Ta3NbFe4Co4Ga4 in #215 was studied in PET-OMat-S (machine-learned potential), where its average volume per atom equals 13.1 Å^3/atom.
Cu8Ga in #139 was studied in GFN1-xTB (tight binding), where its average volume per atom equals 14.5 Å^3/atom.
HgZrF6 in #163 was studied in PBEsol, where its average volume per atom equals 17.1 Å^3/atom.
Within PBEsol, TiSiC2 in #160 is found to have an average volume per atom of 11.6 Å^3/atom.
Ca4Mn3Zn in #25 was studied in r2SCAN, where its average volume per atom equals 27.7 Å^3/atom.
Within LDA, Fe3Pt4Al in Pmmm is found to have an average volume per atom of 13.2 Å^3/atom.
Within r2SCAN, La3TiO4Cl5 in #62 (biaxially strained by -1% in the (100) plane) is found to have an average volume per atom of 19.3 Å^3/atom.
RbTlSc2S4 in #187 was studied in GAM, where its average volume per atom equals 24.8 Å^3/atom.